In₃ZnY₂ (space group Pmm2, orthorhombic); DFT (r2SCAN); average interband dielectric loss factor ε″ over the 800–2500 nm band 24
TaMnS₄ (space group P2/m, monoclinic); r²SCAN+rVV10; mean Bader charge on manganese atoms 1.33 e; mean Bader charge on tantalum atoms 2.16 e; mean Bader charge on sulfur atoms -0.87 e
NpMgO₄ (space group Cmmm, orthorhombic); hybrid DFT (HSE06); theoretical band gap Eg 3.14 eV
KRbSiS₃ (space group C2/m, monoclinic); r²SCAN+rVV10; splitting of the top two valence bands 0.00 eV